First-principles data

We ran TPSS on Mo2Nb2CN3 [P3m1] and found that its mean density of states in a window of roughly ±0.2 eV centred on EF is 0.326 states/eV per atom.
When Mn2PtNi [P4/mmm] is calculated with RPBE (remark: not the ground state; doubtful: it relaxed to a cell whose proportions differ from the given one's by over 8%; without LO-TO splitting), the maximum zone-center phonon frequency (no LO-TO splitting) is 245 cm^-1.
We ran PBEsol on GeSiCSn [P3m1] (+3.6% [0001] uniaxial strain) and found that its unit-cell edge length a is 3.688 angstrom, its c is 6.396 angstrom, its mass density is 5.102 g/cm³, its nearest-neighbor distance averaged over all atoms is 2.117 angstrom, its minimum distance from Sn to its nearest neighbors is 2.261 angstrom and its maximum first-shell Sn–neighbour separation r_max is 2.261 angstrom.
We ran PBE+SOC on Zr3Sn [Fm-3m] (uniaxially strained by +4.5% along [111], zero transverse strain) and found that its mean density of states in a window of roughly ±0.2 eV centred on EF is 1.526 states/eV per atom and its average Fermi velocity is 2.036 10⁵ m/s.
We ran PBEsol on MnFeCo2Ni4 [Pmm2] (biaxial ε∥ = +0.75%, (001) plane) and found that its unit-cell edge length a is 3.503 angstrom, its unit-cell parameter b is 3.517 angstrom, its c is 6.933 angstrom, its mass density is 9.008 g/cm³, its nearest-neighbor distance averaged over all atoms is 2.451 angstrom and its minimum distance from Ni to its nearest neighbors is 2.434 angstrom.
When a 2D sheet of PbSe (both in-plane lattice constants changed by +2.4%) is calculated with HSEsol, the CBM depth below vacuum is 3.33 eV.
We ran PBE on ScPO4 [I-4] (biaxial ε∥ = +2.4%, (001) plane) (remark: doubtful) and found that its hole effective mass mh* harmonically averaged over directions is 2.004 m_e.
We ran PBE on PtSi [P213] and found that its mean density of states in a window of roughly ±0.2 eV centred on EF is 0.268 states/eV per atom.
We ran revPBE on Co3PdGeSi3 [Pm] and found that its formation energy per atom is -0.37 eV per atom.
When ordered In0.5Al1.5BN3 [Cm] is calculated with PET-MAD-S 1.6 (machine-learned potential), the formation energy per atom is -0.84 eV per atom.
When Li3Bi [P63/mmc] (-0.8% [0001] uniaxial strain) is calculated with PBE, the electron effective mass is 0.28 m_e.
When Mn3Sb [Pm-3m] is calculated with PBEsol, the polycrystalline Poisson's ratio ν (Hill average) is 0.273, the polycrystalline P-wave velocity is 6.132 km/s, the vt (polycrystal) is 3.426 km/s and the elastic Debye temperature θD is 479.6 K.